Computed values

Crystal; Space group; Functional; Bulk modulus K [GPa]
Be8CoAl8Si7N24; P1, triclinic; DFT (r2SCAN); 219